Task: estimate the r2SCAN result for a Ge dangling bond back-bonded to three Ge atoms near the GeO2/Ge(110) interface (0.9 Å into the Ge from interface 1) (remark: one site in one model; one charge is only metastable; the same calculation in HSE06 failed its lab check on Si and SiC).
Answer: defect level (+1/0) above EV of germanium -0.40 eV and defect level (0/-1) above EV of germanium -0.10 eV

Q: What does HSE06 give for an O vacancy with added H near the HfO2/Ge(001) interface (0.4 Å into the amorphous HfO2 from interface 1, the upper (001) face of Ge against HfO2) (remark: one site in one model; a metastable level; the passivant doesn't stay bonded at the defect; includes a wider rearrangement of the stack; this method missed its lab check)?
A: The defect level (0/-1) above EV of germanium is 0.05 eV.